Calculations on Cs3SbTe3 (space group R3m) with r²SCAN+rVV10 yield a hole mass (harmonic mean over directions) of 1.203 m_e.
With PBEsol, we obtain for PdNi2Ge2 (space group Pm) a density of states within about 0.2 eV of the Fermi level of 0.455 states/eV per atom, a shear modulus (Hill average) of 48.37 GPa, a Young's modulus (Hill average) of 132.5 GPa, a Poisson's ratio (Hill average) of 0.370, a longitudinal speed of sound in a polycrystal of 5.014 km/s and a transverse speed of sound in a polycrystal of 2.281 km/s.
With HSE06, we obtain for Ca3Mg2Ga (space group Cmmm) a calculated band gap of 0.0 eV.
With MS-B86bl, we obtain for the (110) surface of Sn3Se4 (space group C2/m) (11.5 Å thick layer) an electron affinity of 4.7 eV.
With r2SCAN, we obtain for the (0001) surface of Ti4Co3 (space group P63/m) (8.4 Å thick layer) a surface energy of 2.3 J/m2.
With BEEF-vdW, we obtain for the (110) surface of Sc2RuNi (space group P4/mmm) (6.7 Å film) a calculated band gap of 0.0 eV.
With HSE06, we obtain for the (010) surface of Lu4Hf3O12 (space group P-1) (12.1 Å thick layer) an electron affinity of 1.9 eV.
Calculations on rhodium substituting for tin (Rh(Sn)) (6-fold site) in Pt2Sn3 (space group P63/mmc) (Rh doping level: 16.7%) with LDA yield a density of states within about 0.4 eV of the Fermi level of 0.509 states/eV per atom.